Q: What does rev-vdW-DF2 give for B adsorbed on Al-terminated Al$_3$Ta(110) (B at its most stable site, 1.4 atoms/nm²)?
A: The B height above the topmost atoms of the clean surface is 0.43 angstrom, the nearest-neighbor B–Al distance is 2.16 angstrom, the nearest-neighbor B–Ta distance is 2.16 angstrom and the Bader effective charge of B is -2.02 e.

Task: estimate the r2SCAN result for the (F$_\text{O}$–N$_\text{i}$) defect complex in monoclinic hafnium oxide (lowest-energy structure taken separately for each charge) (remark: the pair may not be bound; not checked against measurements).
Answer: minimum eigenvalue of the elastic dipole tensor P(q = +2), electron chemical potential at the VBM (positive for a defect that expands the host) -2.6 eV, elastic dipole tensor, middle principal component, q = +2, E$_F$ at VBM, positive if the defect expands the lattice 8.4 eV and largest principal value of the elastic dipole tensor in charge state +2 with the Fermi level at the VBM (positive for lattice expansion) 13.2 eV

Task: estimate the ωB97M(2)//PBE0-D3(BJ) result for the gas-phase reaction Ge(OH) → Ge + OH (remark: not checked against measurements).
Answer: bond dissociation enthalpy (BDE) at 298 K 410.4 kJ mol⁻¹

Q: What does HSE06 (relaxed in HSE06) give for a single water molecule introduced into a-InGaZnO$_4$ (remaining whole or reacting to form two -OH groups) (remark: a learned potential made the glass; not checked against measurements, and a related check on crystals missed)?
A: The standard deviation over sites beside voids of the energy as two hydroxyls less that as the whole molecule is 0.16 eV.

Q: What does r2SCAN+rVV10 give for the reaction SiHCl3(g) → SiCl3* + H* (dissociative adsorption) at neighbouring atoms of two dimers in one row (bare Si and bare Si) on otherwise H-saturated Si(001)(2×1) (slab model with a 2.36 nm² lateral cell) (remark: not checked against measurements)?
A: The adsorption energy prior to reaction, negative for binding is -0.36 eV and the reaction energy relative to the separated reactants is -2.65 eV.

Q: What does DD-PBE0 + transition-state theory with r2SCAN prefactors give for H_i in a-Ga-Zn-O (Ga:Zn = 1:2) (sample #4, 156 atoms) (remark: a learned potential made the glass; the activation energy is too high, to judge by measurements)?
A: The log10 D (cm²/s) at 100 °C, E$_F$ at the CBM, with trapping in charge state -1 is -20.9, the log10 D (cm²/s) at 200 °C, E$_F$ at the CBM, with trapping in charge state -1 is -16.7, the log10 D (cm²/s) at 300 °C, E$_F$ at the CBM, with trapping in charge state -1 is -14.0 and the log10 D (cm²/s) at 400 °C, E$_F$ at the CBM, with trapping in charge state -1 is -12.1.

Q: What does r2SCAN+rVV10//rev-vdW-DF2 give for H$_2$O$_2$ adsorbed on the Ni (111) facet (remark: the same calculation in rev-vdW-DF2 missed its lab check on binding energies)?
A: The G$_{ads}$ (harmonic), 10 Pa, 200 °C is 0.37 eV, the G$_{ads}$ (harmonic), 10 Pa, 300 °C is 0.59 eV and the G$_{ads}$ (harmonic), 10 Pa, 400 °C is 0.81 eV.

Task: estimate the PBEsol ΔSCF on r2SCAN geometries result for B on Ge's site next to interstitial O in diamond-cubic Ge in Fd-3m (at the measured lattice, charge -1, atom: Ge with 1 O at 1.79 Å and 3 Ge at 2.43 Å, 1.8 Å from the defect) (remark: such values missed their lab check; one k-point can split like atoms by about 0.3 eV; it made Ge-O's shifts about four times too small).
Answer: Ge 2p core-level shift (CLS) referenced to the ideal bulk crystal 0.15 eV